DFT results

* MoO₈WZr [No. 4]: HSE06 theoretical smallest direct band-gap energy Eg,dir 2.75 eV
* AsTe₃ [No. 1]: HSE06 theoretical smallest direct band-gap energy Eg,dir 0.51 eV, bandgap calculated with spin–orbit coupling (SOC) 0.37 eV
* In2TeS [R3m]: HSE06 theoretical smallest direct band-gap energy Eg,dir 1.11 eV, bandgap calculated with spin–orbit coupling (SOC) 0.93 eV
* ilmenite-type O₃SiZn [No. 148]: HSE06+D3 theoretical smallest direct band-gap energy Eg,dir 6.44 eV, ρ_calc 5.36 g/cm3, signed distance to the hull of all other phases (positive above) 65 meV atom⁻¹; vs observed: density = 5.253 g/cm³ (ilmenite, X-ray density, powder X-ray diffraction)
* Al₃SbSeTe₂ [No. 29]: HSE06 theoretical smallest direct band-gap energy Eg,dir 2.51 eV, bandgap calculated with spin–orbit coupling (SOC) 2.28 eV
* Tl2TiO5 [Pnma]: HSE06 theoretical smallest direct band-gap energy Eg,dir 1.92 eV, bandgap calculated with spin–orbit coupling (SOC) 1.91 eV, ρ_calc 8.77 g/cm3, signed distance to the hull of all other phases (positive above) -1 meV atom⁻¹
* Cr₃O₅Rb [No. 11]: HSE06 theoretical smallest direct band-gap energy Eg,dir 3.56 eV
* Cd₈CuHg₂MoSe₄Te₈ [No. 8]: r2SCANh theoretical smallest direct band-gap energy Eg,dir 0.81 eV, ρ_calc 6.11 g/cm3, signed distance to the hull of all other phases (positive above) 128 meV atom⁻¹